First-principles data

| formula | symmetry | case | theory | remark | result |
|---|---|---|---|---|---|
| rhombohedral rhodium fluoride (RhF3) | No. 167 | (11-20) surface, 12.2 Å slab | DFT (PBEsol) | - | ionisation energy 6.92 eV |
| tetragonal Sc-V-Mn-Co compound ScVMnCo (110) surface | No. 99 | 6.2 Å slab | AM05 | doubtful | average DOS within approximately ±0.2 eV of the Fermi level 1.260 states/eV per atom |
| rhombohedral BiSnSbSe4 | No. 160 | isolated sheet, 2 layers thick | rVV10 | doubtful | ionisation energy 5.48 eV |
| NiAs-type PtSn | P63/mmc | (10-10) surface, 14.3 Å film | r2SCAN meta-GGA | - | average DOS within approximately ±0.2 eV of the Fermi level 0.412 states/eV per atom |
| B2Si13Sn15 | P1 | far pair | DFT (PBE) | - | calculated width of the largest electronic gap close to E_F 0.315 eV; calculated gap between the highest occupied and lowest unoccupied levels 0.000 eV |
| ZnHgS2 | Cm | - | r2SCAN meta-GGA | - | mean atomic volume 22.6 Å^3/atom |
| orthorhombic ordered Ge0.5Si0.5O2 (110) surface | No. 20 | 14.9 Å slab | rSCAN | - | ionisation energy 8.67 eV |
| rock salt HfC | No. 225 | - | optB88-vdW | - | average DOS within approximately ±0.4 eV of the Fermi level 0.143 states/eV per atom |
| hexagonal lanthanum scandium iron oxide (La2ScFeO6) | No. 187 | (11-20) surface, 7.6 Å slab | r2SCAN+rVV10 | not the ground state | magnetic moment per atom 0.40 Bohr magnetons per atom |
| trigonal magnesium cadmium oxide (MgCd2O3) | No. 156 | (11-20) surface, 8.7 Å slab | HSE06 hybrid DFT | - | ionisation energy 6.39 eV |
| monoclinic ordered Sb2Se1.5Te1.5 (010) surface | No. 12 | 8.3 Å slab | HSE03 | - | ionisation energy 5.40 eV |
| orthorhombic MgSiN2 | - | - | DFT (PBEsol) | - | mean atomic volume 10.7 Å^3/atom |
| trigonal lutetium scandium nitride (LuSc2N3) | No. 164 | - | DFT (PBEsol) | - | average DOS within approximately ±0.4 eV of the Fermi level 0.038 states/eV per atom; G_Hill 160.2 GPa; Young's modulus E in the Hill approximation 379.5 GPa; elastic stiffness constant C11 413.8 GPa; elastic stiffness constant C12 94.91 GPa; elastic stiffness constant C13 92.74 GPa |
| cubic Li-Ca-Mg compound LiCa2Mg | No. 225 | - | DFT (PBE) | - | average DOS within approximately ±0.2 eV of the Fermi level 1.101 states/eV per atom; Fermi-surface average of v_F 4.399 10⁵ m/s |
| antifluorite Li2O (111) surface | - | 13.2 Å slab | HSE06@PBE | - | conduction band minimum below the vacuum level 0.89 eV |
| tetragonal Ni2LuB2C (100) surface | No. 139 | 6.8 Å slab | DFT-LDA | - | specific surface energy 2.74 J m⁻² |
| orthorhombic Ru-Ir-Ni-Al compound RuIr2NiAl4 | No. 47 | - | DFT (PBE) | - | calculated bandgap 0.00 eV |
| Hf3ZrS8 | P-3m1 | sheet, 1 layer | PBE+D3(BJ) | - | cleavage energy E_cl 0.41 J m⁻² |
| GaVC2 | P63mc | - | DFT (PBE) | - | lowest zone-centre optic mode frequency (negative when imaginary) 81.09 cm^-1 |
| orthorhombic tantalum oxide (Ta2O5) | No. 65 | (010) surface, 19.7 Å slab | DFT (PBEsol) | doubtful: it includes the strain energy of another functional's geometry | specific surface energy 0.79 J m⁻² |
| D0a Ni3Ta (100) surface | - | 8.4 Å slab | SevenNet-l3i5 (machine-learned potential) | - | specific surface energy 1.60 J m⁻² |
| cubic ordered LiAl0.25Ga0.75C | No. 215 | - | r2SCAN+D3(BJ) | - | reciprocal of the direction-averaged inverse hole effective mass 0.377 m_0; excess enthalpy over a mechanical mixture of F-43m LiGaC and F-43m LiAlC -0.630 meV atom⁻¹ |
| trigonal Mo3NbCN3 | No. 156 | Nb_Mo^{×} center (site 1 of 3), 32-atom supercell, referenced to the pure elements | DFT-LDA | doubtful: it includes the strain energy of another functional's geometry | energy of formation -1.64 eV |
| monoclinic PtHfS2Se2 | No. 6 | isolated sheet, 1-layer slab | PBE+D3(BJ) | doubtful | ionisation energy 5.27 eV |